Calculated properties

crystal, system, functional, remark, co-adsorption energy of both molecules before reaction (negative if bound) [eV]
α-cristobalite SiO2(101) with 4.9 single silanols per nm², "etch step (*O)3SiF + HCl(g) + NH3(g) → (*O)2SiClF + *OH + NH3(g) (HCl breaking the Si-O back bond, with NH3 as the proton's relay), 1.63 nm² cell", HSE06-D3(BJ)//r²SCAN+rVV10 with a ωB97M-V cluster correction, not checked against measurements; a proton is already shared or passed in the adsorbed state, -1.93